Calculated properties

crystal  space group  system  theory  remark  workfunction [eV]
Co1 Re3(10-10) surface  P63/mmc, No. 194  9.2-Å-thick slab  PBEsol  -  4.8
ordered MoS0.75Te1.25  -  substitutional As impurity at the Te site (site 2 of 5) in a sheet, 20% As doping  PBE  doubtful  5.0